{"compound": "Mg₂Sb₃(BF₄)₄F₉", "space_group": "P3, No. 143", "method": "DD-r²SCANH with spin-orbit coupling", "calculated band gap [eV]": 9.47}
{"compound": "AgHg₂GaS₄ (silver mercury gallium sulfide)", "space_group": "I4̄2m, No. 121", "method": "DFT (r2SCAN)", "density [g/cm³]": 6.19, "energy above competing phases [meV/atom]": 18, "cohesive energy [eV/atom]": 2.73}
{"compound": "Te3Se3", "space_group": "R3", "system": "carriers: holes, per-atom: 0.1", "method": "DFT (r2SCAN)", "superconducting temperature with 0.1 holes per atom in r2SCAN [K]": 15.6, "superconducting temperature by anisotropic theory with 0.1 holes per atom in r2SCAN [K]": 15.4, "electron-phonon coupling λ with 0.1 holes per atom in r2SCAN": 3.12, "logarithmic mean energy of the phonons that couple with 0.1 holes per atom in r2SCAN [meV]": 5.2}
{"compound": "MnPd₂F₆ (manganese palladium fluoride)", "space_group": "C2/m, No. 12", "method": "r²SCANh", "volume [Å³/atom]": 13.7}
{"compound": "mercury sulfide (HgS)", "space_group": "Pnma, No. 62", "system": "(010) face", "experiment": "HgS (phase not stated): ionisation energy 5.9 eV (photoelectric threshold)", "method": "r²SCAN+D4", "ionization energy [eV]": 6.09}
{"compound": "Zn₃Mn₄GeN₈", "space_group": "R3m, No. 160", "system": "j: 1.1, double counting: fixed, bands: r2scan, kelvin: 600, wavelength: 5000", "method": "r²SCAN+DMFT at 600 K with J = 1.1 eV, no U on the anions and a fixed double counting, paramagnetic, from the conductivity under 0.5 eV", "plasma energy of the conductivity under 0.5 eV by DMFT [eV]": 2.23}
{"compound": "Pd5Zn2In2", "space_group": "P4/mmm", "method": "DFT (r2SCAN)", "net magnetic moment [μB/atom]": 0.00}
{"compound": "Li₅Zn₂Ni₃In₅O₁₅", "space_group": "Imm2, No. 44", "method": "a learned potential, quasi-harmonic to first order, on a structure that the potential relaxed and DFT didn't", "thermal expansion along c at 300 K by a learned potential [10⁻⁶/K]": 11.3}
{"compound": "barium yttrium oxide (BaY₂O₄)", "space_group": "Pnma, No. 62", "method": "SCAN", "formation energy [eV/atom]": -3.62}
{"compound": "Ag₂Pd₃O₉ (silver palladium oxide)", "space_group": "Immm, No. 71", "system": "gap: HSE06, wavelength: 365, period: 100, width: 30, height: 150", "method": "r²SCAN, with independent particles", "film's refractive index n at 365 nm": 2.71, "film's extinction coefficient k at 365 nm": 2.91}
{"compound": "lutetium titanate (Lu₂Ti₂O₇)", "space_group": "P2₁, No. 4", "method": "r²SCAN+U", "volume [Å³/atom]": 11.3}
{"compound": "CsAcS₂ (cesium actinium sulfide)", "space_group": "R3̄m, No. 166", "method": "r²SCAN+rVV10", "volume [Å³/atom]": 34.6}